orthorhombic CdBa2Se3 [No. 62] was studied in r²SCAN+rVV10, where its electron density of states mass equals 0.28 m_e, its effective density of conduction states at 300 K equals 3.7e+18 per cm³, its distance to the next conduction band equals 0.06 eV, its hole mass equals 1.2 m_e, its hole density of states mass equals 1.4 m_e and its effective density of valence states at 300 K equals 4.3e+19 per cm³.
Within r²SCAN+rVV10, tetragonal Cs5AsP4S12 [No. 84] is found to have an electron density of states mass of 3.4 m_e, an effective density of conduction states at 300 K of 1.6e+20 per cm³, a distance to the next conduction band of 0.00 eV, a hole mass of 2.4 m_e, a hole density of states mass of 3.2 m_e and an effective density of valence states at 300 K of 1.4e+20 per cm³.
Within r²SCAN+U, monoclinic MnZnNa2O4 [No. 10] is found to have an electron density of states mass of 3.8 m_e, an effective density of conduction states at 300 K of 1.9e+20 per cm³, a distance to the next conduction band of its spin of 0.75 eV, a hole mass of 1.6 m_e, a hole density of states mass of 3.3 m_e and an effective density of valence states at 300 K of 1.5e+20 per cm³.
Within r2SCAN, Ag2As2O7 [C2/m] is found to have an electron density of states mass of 2.5 m_e, an effective density of conduction states at 300 K of 1e+20 per cm³, a distance to the next conduction band of its spin of 0.01 eV, a hole mass of 3.0 m_e, a hole density of states mass of 6.6 m_e and an effective density of valence states at 300 K of 4.2e+20 per cm³.
Within r²SCAN+rVV10, C4H5F2NO2 [P21/c] is found to have an electron density of states mass of 4.0 m_e, an effective density of conduction states at 300 K of 2e+20 per cm³, a distance to the next conduction band of 0.00 eV, a hole mass of 11 m_e, a hole density of states mass of 11 m_e and an effective density of valence states at 300 K of 9.7e+20 per cm³.
Within r²SCAN+rVV10, RbGaThBr6 [P-31c] is found to have an electron density of states mass of 27 m_e, an effective density of conduction states at 300 K of 3.6e+21 per cm³, a distance to the next conduction band of 0.00 eV, a hole mass of 19 m_e, a hole density of states mass of 20 m_e and an effective density of valence states at 300 K of 2.2e+21 per cm³.
triclinic AuPdAg2Cl6 [No. 1] was studied in r²SCAN+rVV10, where its electron density of states mass equals 9.2 m_e, its effective density of conduction states at 300 K equals 7e+20 per cm³, its distance to the next conduction band of its spin equals 0.48 eV, its hole mass equals 7.2 m_e, its hole density of states mass equals 6.9 m_e and its effective density of valence states at 300 K equals 4.6e+20 per cm³.
Rb3Ce2BiTe6 [C2/m] was studied in r²SCAN+rVV10, where its electron density of states mass equals 15 m_e, its effective density of conduction states at 300 K equals 1.5e+21 per cm³, its distance to the next conduction band of its spin equals 0.00 eV, its distance to the conduction bottom of the other spin equals 0.55 eV, its hole density of states mass equals 17 m_e and its effective density of valence states at 300 K equals 1.8e+21 per cm³.